| Crystal | System | Method | Remark | Segregation energy from a substitutional site in bulk Rh (negative if bound) [eV] |
|---|---|---|---|---|
| Cu at the Σ5 symmetric tilt grain boundary on the (210) plane with [001] tilt axis in fcc Rh | on a Rh site at a distance of 1.2 Å from the grain boundary plane, 1 solute atom per 0.81 nm² of boundary | DFT (r2SCAN) | this method missed its lab check | -0.21 |